Calculated properties

r2SCAN+rVV10 run on Mo(CO)₆ on a distorted clean cubic TaN(100) surface, molecular adsorbate, areal density 0.65 nm⁻² (remark: a lower magnetic state wasn't used; the thin slab distorts; the surface is metastable, as it has a lower form) finished: d_min(C_ads-Ta_surf) = 2.03 Å, d_min(O_ads-Ta_surf) = 2.10 Å, maximum adsorption-induced Mo–C bond length change = 0.241 Å, maximum adsorption-induced C–O bond length change = 0.139 Å